ThAsTe (I4/mmm) by DFT-PBEsol => electrical resistivity at 300 K 67 uOhm cm
orthorhombic V₃Pd₇PH₄ (Pmmm) by DFT-PBEsol => calculated E_g 0.0 eV